{"formula": "CsGaSe2-mC64", "case": "temperature: 300", "xc": "Boltzmann equation in r2SCAN+rVV10", "BTE-calculated mean phonon thermal conductivity κ_ph at 300 K using the r²SCAN functional [W/mK]": 0.86, "minimum principal component of κ_ph(300 K) from the BTE at the r²SCAN level [W/mK]": 0.42, "highest-to-lowest directional ratio of lattice thermal conductivity κ_l at 300 K obtained by solving the BTE with r2SCAN force constants": 2.57, "mode-averaged phonon linewidth normalized by frequency at 300 K in r2SCAN with van der Waals corrections [%]": 2.2, "relative coherence contribution to the lattice thermal conductivity at 300 K (dispersion-corrected r2SCAN) [%]": 18}
{"formula": "Ta6Bi2O", "sg": "P-4m2, no. 115", "xc": "r2SCAN, intrinsic part, bands filled at 300 K", "spin Hall conductivity σ_SH from the r2SCAN meta-GGA [ħ/e S/cm]": -794, "σ_SH (r2SCAN, spin ∥ spin current) [ħ/e S/cm]": 252}